Compound & Symmetry & Case & Theory & Result \\
\hline
Mg$_{2}$La$_{3}$ScZr$_{2}$O$_{2}$ & Fmmm, #69 & - & r²SCAN & density of states within about 0.4 eV of the Fermi level 0.801 states/eV per atom; highest zone-centre vibration of the computed cell 410.3 cm⁻¹ \\
PdFeOTe & P4/nmm, #129 & -1% uniaxial strain along [110] & PBEsol & density of states within about 0.2 eV of the Fermi level 0.794 states/eV per atom; spin polarisation near the Fermi level -38.21 %; largest spin moment on one atom 2.705 μB; energy relative to the unstrained cell 1.044 meV/atom; uniaxial stress, positive in tension -2.284 GPa \\